Simulation summary

When BiCa₂In₅ in Pbam is calculated with DFT (r2SCAN), the formation energy per atom is -0.43 eV/atom. We ran r²SCAN+rVV10 on sodium monophosphide in P2₁2₁2₁ and found that its formation energy per atom is -0.51 eV/atom. We ran DFT (r2SCAN) on GaOSc₄ in Cmcm and found that its formation energy per atom is -1.27 eV/atom. We ran r²SCAN+rVV10 on CdCu₂GeS₂Te₂ in C2 and found that its formation energy per atom is -0.33 eV/atom. When Ba₂CCl₂N₂ in C2/m is calculated with hybrid DFT (HSE06), the formation energy per atom is -1.70 eV/atom. We ran DFT (r2SCAN) on Ba3Ta2O8 in I41/a and found that its formation energy per atom is -3.16 eV/atom. We ran DFT (r2SCAN) on Ni5SnSe2 in I4/mmm and found that its formation energy per atom is -0.28 eV/atom. We ran DFT (r2SCAN) on Al₄FeMn₃ in P4/mmm and found that its formation energy per atom is -0.29 eV/atom. When O₈SnW₂ in P2/c is calculated with DFT (r2SCAN), the formation energy per atom is -2.12 eV/atom. We ran r²SCAN+rVV10 on Ga₂MgN₄Si in Pmn2₁ and found that its formation energy per atom is -1.06 eV/atom. When ordered Hf₁.₅Zr₀.₅C in R3̄m is calculated with DFT (r2SCAN), the formation energy per atom is -0.74 eV/atom. When hcp zinc is calculated with r²SCAN+rVV10, the formation energy per atom is 0.00 eV/atom. We ran r²SCAN+rVV10 on Cu₂HgSSe₃Si in Cm and found that its formation energy per atom is -0.38 eV/atom. We ran DFT (r2SCAN) on C₂TaV₂ in R3̄m and found that its formation energy per atom is -0.59 eV/atom. We ran DFT (r2SCAN) on HfTiN in Cmmm and found that its formation energy per atom is -1.39 eV/atom. When C₃NbTi₅ in C2/m is calculated with DFT (PBEsol), the formation energy per atom is -0.67 eV/atom.